DFT results

| Crystal | Symmetry | System | Functional | Result |
|---|---|---|---|---|
| trigonal Al2H2Sr | P-3m1, No. 164 | - | HSE06 with spin–orbit coupling | undoped conductivity over relaxation time (300 K) 21 ×10¹⁸ per Ω m s; undoped conductivity over relaxation time (600 K) 24 ×10¹⁸ per Ω m s; undoped conductivity over relaxation time (900 K) 28 ×10¹⁸ per Ω m s |
| hexagonal CuEr3GeS7 | P63, No. 173 | calculated at 600 K | r2SCAN | lattice thermal conductivity (a) 0.96 W/(m K); lattice thermal conductivity (b) 0.96 W/(m K); lattice thermal conductivity (c) 1.1 W/(m K) |